Computed values

Task: estimate the SevenNet-0+D3(BJ) (machine-learned potential) result for $\mathrm{V_{Zr}}^{0}$ in BaZrO$_{3}$ (space group I4/mcm) (30-atom simulation cell, with respect to the elemental phases).
Answer: E$_{f}$ 15.97 eV

Task: estimate the PBE result for $\mathrm{F_{i}}^{0}$ in cubic WO$_{3}$ (supercell of 32 atoms, under tungsten-rich conditions).
Answer: E$_{f}$ 1.10 eV

Task: estimate the PET-MAD-S 1.6 (machine-learned potential) result for a neutral Mo vacancy in MoP (space group P3m1) (36-atom cell, P-rich).
Answer: E$_{f}$ 0.36 eV

Q: What does LDA give for $\mathrm{As_{Ga}}^{0}$ in In$_{2}$GaAs$_{3}$ (space group P3m1) (24-atom simulation cell, with respect to the elemental phases) (remark: doubtful: it includes the strain energy of another functional's geometry)?
A: The E$_{f}$ is 1.49 eV.

Q: What does PBE+D3(BJ) give for $\mathrm{V_{Se}}^{0}$ (next to 3 Hf) in HfTiSe$_{2}$Te$_{2}$ (space group P3m1) (24-atom simulation cell, with respect to the elemental phases)?
A: The E$_{f}$ is 3.92 eV.

Task: estimate the PBE+D3(BJ) result for $\mathrm{Bi_{i}}^{0}$ in ScBi$_{2}$SbTe$_{6}$ (space group Cm) (30-atom simulation cell, with respect to the elemental phases) (remark: doubtful).
Answer: E$_{f}$ 1.91 eV

Task: estimate the SevenNet-0 (machine-learned potential) result for $\mathrm{Ti_{Ca}}^{0}$ in cubic perovskite CaTiO$_{3}$ (40-atom simulation cell, with respect to the elemental phases).
Answer: E$_{f}$ 4.25 eV

Q: What does PET-OMat-S (machine-learned potential) give for a neutral Si vacancy (next to 1 Si and 3 Sn) in SnSi3 (space group P-6m2) (32-atom cell, Si-rich)?
A: The E$_{f}$ is 1.23 eV.

Task: estimate the r²SCAN+D4 result for $\mathrm{Ga_{Al}}^{0}$ in Ga$_{2}$AlSb$_{3}$ (space group Cm) (30-atom simulation cell, with respect to the elemental phases) (remark: doubtful: it includes the strain energy of another functional's geometry).
Answer: E$_{f}$ 0.03 eV

Q: What does MACE-MPA-0 (machine-learned potential) give for a neutral Ni vacancy in pyrite-type NiS2 (space group Pa-3) (24-atom cell, Ni-rich)?
A: The E$_{f}$ is 0.71 eV.

Q: What does r²SCAN+rVV10 give for $\mathrm{V_{Te}}^{0}$ in Mo$_{2}$S$_{2}$SeTe (space group P3m1) (24-atom simulation cell, with respect to the elemental phases) (remark: doubtful: it includes the strain energy of another functional's geometry)?
A: The E$_{f}$ is 1.54 eV.

Q: What does PET-OMat-S (machine-learned potential) give for $\mathrm{Ge_{Si}}^{0}$ (site 1 of 2) in GeSiO$_{4}$ (space group Pmmm) (36-atom simulation cell, with respect to the elemental phases)?
A: The E$_{f}$ is 2.84 eV.